[r2SCAN] Si on Ga's site near the interface of amorphous SiO2 on β-Ga2O3(-201), 2.5 Å deep, β-Ga2O3 side of interface 1 (remark: one site in one model; shallow levels aren't counted): stable charge across the gap of β-Ga2O3 = 1 e